Calculated properties

## reaction Ti(cyclo[CCHCHCHCH])* → Ti* + cyclo[CCHCHCHCH]* on Si-terminated C49-TiSi2(021) (axes a < c < b)
RPBE//rev-vdW-DF2 results
remark: this method puts whole depositions too far uphill
reaction energy at infinite separation of the adsorbed species: 1.65 eV